Calculated properties

Q: What does mTASK give for TlRbLi2TeSe in Pm?
A: The calculated electronic band gap is 2.74 eV.

Q: What does TASK give for Cd3SeTe2 in Immm?
A: The calculated electronic band gap is 0.00 eV.

Q: What does HSE06 hybrid DFT give for VPt3 in Pm-3m?
A: The calculated electronic band gap is 0.00 eV.

Q: What does r2SCAN+D3(BJ) give for HCl3 in P21/m?
A: The calculated electronic band gap is 2.53 eV.

Q: What does r2SCAN50 give for MgC2 in P42/mnm (+1.5% biaxial strain in the (110) plane)?
A: The calculated electronic band gap is 6.60 eV.

Task: estimate the HSE06 hybrid DFT result for BiCu4In3 in C2/c.
Answer: calculated electronic band gap 0.00 eV

Q: What does r2SCAN meta-GGA give for Ti3Co5Al2 in P4/mmm (-1.2% biaxial strain in the (001) plane)?
A: The calculated electronic band gap is 0.00 eV.

Task: estimate the M06-SX result for AsHf4Rh4Sb3 in P-43m (on the lattice of Ti4Rh4Sb3As).
Answer: calculated electronic band gap 1.75 eV

Q: What does PBEsol+SOC give for HfNiRuV in P4mm (on the lattice of HfTiRuNi)?
A: The calculated electronic band gap is 0.00 eV.

Task: estimate the HSE06 hybrid DFT result for titanium orthosilicate (TiSiO4) in Cmmm (on the lattice of GeSiO4).
Answer: calculated electronic band gap 2.76 eV

Task: estimate the r2SCAN-L result for zinc aluminum selenide (ZnAl2Se4) in R-3m (+1% biaxial strain in the (0001) plane).
Answer: calculated electronic band gap 1.30 eV
Experiment gives unstrained ZnAl2Se4 (phase not stated) a band gap of 3.68 eV (single crystal, 10 K, direct, A exciton series limit, E||c, excitonic reflection spectra).

Q: What does TASK give for Hf2LiO6Sc in R3?
A: The calculated electronic band gap is 6.06 eV.